a-Al2O3/a-InGaZn4O7 stack, Al atom (bonded to 5 O at 1.76 to 1.90 Å; 4.6 Å from the defect's centre; 3.3 Å into the amorphous Al2O3 from the other interface) at an O vacancy with added H (charge +3; 3.7 Å into the amorphous Al2O3 from the interface) in a stack by PBEsol ΔSCF on HSE06 geometries (remark: atoms' shifts narrowly missed their lab check; one small model of the interface; includes a wider rearrangement of the stack; atoms move off their sites; the passivant doesn't stay bonded at the defect; a lower structure may be missing; the frozen core made Al's shifts 12% off in test molecules) → Al 2p binding energy shift relative to the average inside the defect-free amorphous Al2O3 0.91 eV, Al 2p binding energy shift due to initial-state effects, relative to the line averaged over the interior of the amorphous Al2O3 before the defect is introduced 0.92 eV, ΔBE(Al 2p), final-state component, w.r.t. avg. BE inside defect-free a-Al2O3 -0.01 eV
wurtzite AlN (P63mc), Ca on Al's site, charge +1, spin 1, about Cs symmetry, nucleus: Al with 4 N at 1.86 to 1.91 Å, 1.91 Å from the atom with the most spin, mean of 2 alike by r²SCAN on HSE06 geometries → ²⁷Al nuclear quadrupole coupling constant (NQCC) 5.82 MHz, N↑ − N↓ in the atom's Voronoi cell -0.005 electrons
the reaction SiCHCH2* → CH2CH* + Si* on Al/Cu-terminated θ-CuAl2(101) by rev-vdW-DF2 (remark: not checked against measurements) → ΔE of reaction with adsorbates at infinite separation -0.14 eV
clean (001) face of HfO2 in the monoclinic phase, Cl atom (bonded to 2 Hf of the surface) of reacted AlCl3 (split into AlCl2 (on Hf and O) and Cl (on Hf)), coverage 0.95 × 10¹⁴ cm⁻² by r²SCAN ΔSCF on r²SCAN+rVV10 geometries (remark: its lab check passed, but had no case like this; the surface is metastable, as it has a lower form; other products may be lower) → Cl 2p3/2 core-level binding energy (CLBE, from the surface's pre-adsorption vacuum level, aligned to one measured peak) 204.85 eV
non-polar orthorhombic (Pbcn) ZrO2 with S on 6.25% of the anion sites, Zr32O60S4 periodic cell, no epitaxial constraint, relaxed lattice by r²SCAN+rVV10 → CN_eff(Zr) 5.5, mean bond length around Zr 2.109 angstrom, CN_eff(O) 2.9, mean bond length around O 2.105 angstrom, CN_eff(S) 3.9, mean bond length around S 2.572 angstrom
BiSbTe3 (P2/m, no. 10), yttrium substituting for bismuth, chemically ordered alloy by r²SCAN+rVV10 → Bader charge on Y for defect charge state q = 0 1.83 e
bare, unpassivated (10-10) GaN, O atom (bonded to O, and to Ga of the surface) of intact adsorbed O3, coverage 1.01 × 10¹⁴ cm⁻² by HSE06 ΔSCF on r²SCAN+rVV10 geometries (remark: not checked against measurements; at best metastable, as a reacted form is lower; less sure, as electrons probably drifted into a level that the hole pulls down) → O 1s binding energy shift relative to O bonded to O in gas-phase O3 -5.11 eV
a-In-Zn-O (cation ratio In:Zn = 1:5), In atom (bonded to 5 O at 2.08 to 2.24 Å), quenched, defect-free, sample ID 5 by LAK on r²SCAN geometries (remark: such values missed their lab check, which had only other elements; a learned potential made the glass) → indium-115 quadrupolar coupling C_Q -177 MHz